formula  space group  case  functional  remark  result  expt.
CoFe2  P-3m1, no. 164  ε_biax = +2.4% in the (0001) plane, all other strains zero  WC  -  D(E) averaged from about 0.2 eV below to about 0.2 eV above EF 0.651 states/eV per atom; mean Fermi velocity ⟨vF⟩ 4.133 10⁵ m/s; spin polarization P close to the Fermi level -42.70 %; largest single-site spin moment (m_max) 2.555 μ_B; magnetocrystalline anisotropy per atom (positive favours an easy axis over an easy plane) 0.048 meV atom⁻¹; magneto-crystalline anisotropy energy (MAE) per volume (positive values favour an easy axis) 0.668 MJ/m³  -
Mn2VGe  P4/mmm, no. 123  -  LDA  -  D(E) averaged from about 0.2 eV below to about 0.2 eV above EF 0.861 states/eV per atom; mean Fermi velocity ⟨vF⟩ 2.279 10⁵ m/s; spin polarization P close to the Fermi level -50.44 %; largest single-site spin moment (m_max) 0.516 μ_B  -
PdMn2Ti3  P4/mmm, no. 123  in the Hf3Mn2Pd lattice  BEEF-vdW  doubtful: the average over energy may be far from the value at the Fermi level itself, and can even change the other way  D(E) averaged from about 0.2 eV below to about 0.2 eV above EF 0.523 states/eV per atom  -
La4MoSbSe2  P2/m  -  PBEsol+SOC  -  D(E) averaged from about 0.2 eV below to about 0.2 eV above EF 0.656 states/eV per atom; largest single-site spin moment (m_max) 0.785 μ_B; largest orbital moment magnitude on any atom 0.009 μ_B  -
Ru2BiScO6  C2/m, no. 12  -  LDA  -  D(E) averaged from about 0.2 eV below to about 0.2 eV above EF 0.545 states/eV per atom  -
Pd2Pt5Hg  I4/mmm, no. 139  -  SOGGA11  -  D(E) averaged from about 0.2 eV below to about 0.2 eV above EF 1.305 states/eV per atom  -
Pt2CoSc3  P4/mmm, no. 123  under 12 GPa  LDA  -  D(E) averaged from about 0.2 eV below to about 0.2 eV above EF 0.651 states/eV per atom  -
Cu2Pd3W  P4/mmm, no. 123  ε_biax = -2% in the (001) plane  HSE03  -  D(E) averaged from about 0.2 eV below to about 0.2 eV above EF 0.443 states/eV per atom  -
Cu3Ta2  I4/mmm, no. 139  -  HSE06  -  D(E) averaged from about 0.2 eV below to about 0.2 eV above EF 0.629 states/eV per atom  -
Sc6Mg2O  Fm-3m, no. 225  under 3 GPa  MS-B86bl  -  D(E) averaged from about 0.2 eV below to about 0.2 eV above EF 0.964 states/eV per atom  -
Mo2WTaC4  P3m1, no. 156  -  r2SCAN  -  D(E) averaged from about 0.2 eV below to about 0.2 eV above EF 0.327 states/eV per atom  -
TmCuGe  P63mc  +1.2% uniaxial strain along [11-20]  HSE06  -  D(E) averaged from about 0.2 eV below to about 0.2 eV above EF 0.137 states/eV per atom; spin polarization P close to the Fermi level 12.06 %; largest single-site spin moment (m_max) 2.007 μ_B  -
Al2Ni3RhHf2  P3m1, no. 156  -  PBEsol  -  D(E) averaged from about 0.2 eV below to about 0.2 eV above EF 0.613 states/eV per atom  -
Ir4RuSi5  Cmmm, no. 65  in the RuCo4Si5 lattice  MVS  -  D(E) averaged from about 0.2 eV below to about 0.2 eV above EF 0.502 states/eV per atom  -
MnAl  Pm-3m  +1% biaxial strain in the (110) plane  r2SCAN  -  D(E) averaged from about 0.2 eV below to about 0.2 eV above EF 0.509 states/eV per atom; mean Fermi velocity ⟨vF⟩ 5.594 10⁵ m/s; spin polarization P close to the Fermi level -40.41 %; largest single-site spin moment (m_max) 3.367 μ_B; strain energy per atom 2.280 meV atom⁻¹; mean biaxial stress (tension positive) 2.377 GPa  unstrained MnAl (τ, P4/mmm): ordered moment = 1.94 μB (for Mn)
ZnNaCs2F6  Fm-3m, no. 225  ε_biax = +1% in the (111) plane, all other strains zero  LDA  doubtful: the average over energy may be far from the value at the Fermi level itself, and can even change the other way  D(E) averaged from about 0.2 eV below to about 0.2 eV above EF 1.097 states/eV per atom  -